DFT results

## rhombohedral Mg5Hg3S4Se4 (space group R3m), biaxially strained by +3% in the (0001) plane
GGA-PBE results
unit cell dimension a: 4.333 Å
lattice parameter c: 80.69 Å
density: 4.433 g/cm^3
avg. NN distance rNN: 2.573 Å
minimum distance from Mg to its nearest neighbors: 2.465 Å
longest Mg bond length in the first coordination shell: 2.625 Å

## RuAl2 (space group I4/mmm), -0.5% uniaxial strain along [100]
GGA-PBE results
min. optical phonon freq. at Γ (imag. as negative): 245.1 1/cm